| Crystal | Symmetry | Method | Net moment [μB per atom] |
|---|---|---|---|
| RbAgCd4As2 | R-3m | PBE | 0.00 |
| SrMg4Ga3 | No. 123 | PBEsol | 0.00 |
| NaPb2SbS4 | Fmm2 | r2SCAN+rVV10 | 0.00 |
| KZn4AsTe3 | No. 186 | r2SCAN | 0.00 |
| Ca2LaH2F5 | No. 44 | r2SCAN | 0.00 |
| K2SiAs2 | No. 72 | r2SCAN+rVV10 | 0.00 |
| alpha-hafnium tetrafluoride | - | r2SCAN | 0.00 |
| MgPdSn | No. 216 | PBEsol | 0.00 |